{"formula": "Na3PdIn3O8", "sg": "R-3m", "xc": "DFT-r2SCAN", "shear modulus of elasticity [GPa]": 56, "Young's modulus (Y) [GPa]": 141}
{"formula": "monoclinic SbO(PO₄)", "sg": "C2/c", "xc": "DFT-r2SCAN", "shear modulus of elasticity [GPa]": 52, "Young's modulus (Y) [GPa]": 133}
{"formula": "SrS2", "sg": "I4/mcm", "xc": "r2SCAN+rVV10", "shear modulus of elasticity [GPa]": 33, "Young's modulus (Y) [GPa]": 83}
{"formula": "Ag2HgGeSe3S", "sg": "Pmn21", "xc": "r2SCAN+rVV10", "shear modulus of elasticity [GPa]": 13, "Young's modulus (Y) [GPa]": 36}
{"formula": "rhombohedral BiSbTe₃", "sg": "R3m", "xc": "r2SCAN+rVV10", "shear modulus of elasticity [GPa]": 19, "Young's modulus (Y) [GPa]": 47}
{"formula": "hexagonal intermetallic Co₃Ni", "sg": "P6₃/mmc", "xc": "DFT-r2SCAN", "shear modulus of elasticity [GPa]": 114, "Young's modulus (Y) [GPa]": 293}
{"formula": "SrSiF6", "sg": "R-3m", "xc": "DFT-r2SCAN", "shear modulus of elasticity [GPa]": 32, "Young's modulus (Y) [GPa]": 83}
{"formula": "hexagonal tungsten manganese silicide W₂Mn₃Si", "sg": "P6₃/mmc", "xc": "DFT-r2SCAN", "shear modulus of elasticity [GPa]": 158, "Young's modulus (Y) [GPa]": 391}
{"formula": "Ni3C", "sg": "R-3c", "xc": "DFT-r2SCAN", "shear modulus of elasticity [GPa]": 71, "Young's modulus (Y) [GPa]": 193}
{"formula": "Rh3B", "sg": "Pnma", "xc": "DFT-r2SCAN", "shear modulus of elasticity [GPa]": 71, "Young's modulus (Y) [GPa]": 196}
{"formula": "orthorhombic intermetallic Ti₆InBi", "sg": "Amm2", "xc": "DFT-PBEsol", "shear modulus of elasticity [GPa]": 50, "Young's modulus (Y) [GPa]": 132}
{"formula": "cubic intermetallic VFeCoGa", "sg": "F-43m", "xc": "DFT-r2SCAN", "shear modulus of elasticity [GPa]": 110, "Young's modulus (Y) [GPa]": 276}
{"formula": "vanadium(IV) oxide(M1)", "sg": "P2₁/c", "xc": "r2SCAN+U", "shear modulus of elasticity [GPa]": 100, "Young's modulus (Y) [GPa]": 257}
{"formula": "cubic RhSbS", "sg": "P2₁3", "xc": "r2SCAN+rVV10", "shear modulus of elasticity [GPa]": 83, "Young's modulus (Y) [GPa]": 207}
{"formula": "cubic Ho₃Ga₅O₁₂ (HoGG)", "sg": "Ia-3d", "xc": "DFT-r2SCAN", "shear modulus of elasticity [GPa]": 92, "Young's modulus (Y) [GPa]": 237}
{"formula": "rhombohedral titanium tantalum niobium carbide Ti₂Ta₂NbC₅", "sg": "R3m", "xc": "DFT-r2SCAN", "shear modulus of elasticity [GPa]": 214, "Young's modulus (Y) [GPa]": 519}
{"formula": "monoclinic barium bismuth fluoride BaBiF₅", "sg": "C2/c", "xc": "r2SCAN+rVV10", "shear modulus of elasticity [GPa]": 27, "Young's modulus (Y) [GPa]": 72}
{"formula": "trigonal GaSiO₃", "sg": "P-31m", "xc": "DFT-r2SCAN", "shear modulus of elasticity [GPa]": 79.6, "Young's modulus (Y) [GPa]": 205}
{"formula": "C14 MgCo2", "sg": "P63/mmc", "xc": "DFT-r2SCAN", "shear modulus of elasticity [GPa]": 56, "Young's modulus (Y) [GPa]": 146}
{"formula": "alpha-strontium metasilicate", "xc": "DFT-r2SCAN", "shear modulus of elasticity [GPa]": 44, "Young's modulus (Y) [GPa]": 113}
{"formula": "V₂CAs MAX phase", "xc": "DFT-r2SCAN", "shear modulus of elasticity [GPa]": 130, "Young's modulus (Y) [GPa]": 326}
{"formula": "Ca2Al2Sn2O9", "sg": "Pbcn", "xc": "r2SCAN+rVV10", "shear modulus of elasticity [GPa]": 67, "Young's modulus (Y) [GPa]": 173}
{"formula": "tetragonal magnesium arsenide MgAs₂", "sg": "I4₁22", "xc": "DFT-r2SCAN", "shear modulus of elasticity [GPa]": 20, "Young's modulus (Y) [GPa]": 53}
{"formula": "orthorhombic intermetallic TaCuAl", "sg": "Amm2", "xc": "DFT-r2SCAN", "shear modulus of elasticity [GPa]": 112, "Young's modulus (Y) [GPa]": 280}
{"formula": "triclinic magnesium zirconium nitride Mg₄ZrN₄", "sg": "P-1", "xc": "DFT-r2SCAN", "shear modulus of elasticity [GPa]": 57, "Young's modulus (Y) [GPa]": 146}
{"formula": "cubic indium aluminum phosphide In₃AlP₄", "sg": "P-43m", "xc": "r2SCAN+rVV10", "shear modulus of elasticity [GPa]": 37, "Young's modulus (Y) [GPa]": 96}
{"formula": "monoclinic aluminum niobium oxide AlNb₃O₉", "sg": "C2/c", "xc": "DFT-r2SCAN", "shear modulus of elasticity [GPa]": 20, "Young's modulus (Y) [GPa]": 46}
{"formula": "monoclinic Co(NO₃)₂·2H₂O", "sg": "P2₁/c", "xc": "r2SCAN+U", "shear modulus of elasticity [GPa]": 14, "Young's modulus (Y) [GPa]": 33}
{"formula": "hexagonal intermetallic NbRu₂", "sg": "P6₃/mmc", "xc": "DFT-r2SCAN", "shear modulus of elasticity [GPa]": 67, "Young's modulus (Y) [GPa]": 186}
{"formula": "Ca2Ir2Ge", "sg": "Immm", "xc": "DFT-r2SCAN", "shear modulus of elasticity [GPa]": 44, "Young's modulus (Y) [GPa]": 116}
{"formula": "Zr3V4Fe2", "sg": "P-1", "xc": "DFT-PBEsol", "shear modulus of elasticity [GPa]": 50, "Young's modulus (Y) [GPa]": 138}
{"formula": "trigonal aluminum ruthenium oxide AlRu₂O₆", "sg": "P321", "xc": "DFT-r2SCAN", "shear modulus of elasticity [GPa]": 134, "Young's modulus (Y) [GPa]": 340}